Calculated properties

According to DD-RSH-CAM, a substitutional Pd impurity at the Al site in Al1 As8 Ga7 in F-43m (atomically ordered alloy) has a Pd–As nearest-neighbour bond length for charge -2 of 2.42 Å and a Pd dopant offset from the lattice site at q = -2 of 0.08 Å.